Simulation summary

gaseous HfH(NMe2)2⁻, anion of: bis(dimethylamido)hydridohafnium by ωB97M-V//ωB97X-D3(BJ) => ground-state spin multiplicity 1
gaseous MoOCl(NH2)⁺, cation of: amidochlorooxomolybdenum by ωB97M-V//ωB97X-D3(BJ) => ground-state spin multiplicity 2
gaseous GaMeI⁺, cation of: iodo(methyl)gallium by ωB97M-V//ωB97X-D3(BJ) => ground-state spin multiplicity 1
gaseous InMe(nBu)⁻, anion of: butyl(methyl)indium by ωB97M-V//ωB97X-D3(BJ) => ground-state spin multiplicity 1
gaseous RuO2⁺, cation of: ruthenium dioxide by ωB97M-V//ωB97X-D3(BJ) => ground-state spin multiplicity 2
gaseous RuBr3, name: ruthenium tribromide by ωB97M-V//ωB97X-D3(BJ) => ground-state spin multiplicity 4
gaseous Ru(C2H4)(CO)2, name: dicarbonyl(ethylene)ruthenium by ωB97M-V//ωB97X-D3(BJ) => ground-state spin multiplicity 1
gaseous Hf(NH2)3⁺, cation of: triamidohafnium by ωB97M-V//ωB97X-D3(BJ) => ground-state spin multiplicity 1
gaseous Mo(OMe)3, name: trimethoxomolybdenum by ωB97M-V//ωB97X-D3(BJ) => ground-state spin multiplicity 4
gaseous RhCp(NH3)⁺, cation of: ammine(cyclopentadienyl)rhodium by ωB97M-V//ωB97X-D3(BJ) => ground-state spin multiplicity 2
gaseous MnOF⁻, anion of: fluorooxomanganese by ωB97M-V//ωB97X-D3(BJ) => ground-state spin multiplicity 6
gaseous Si(OCH3)3(CH2CHCH3) by ωB97M-V//ωB97X-D3(BJ) => ground-state spin multiplicity 2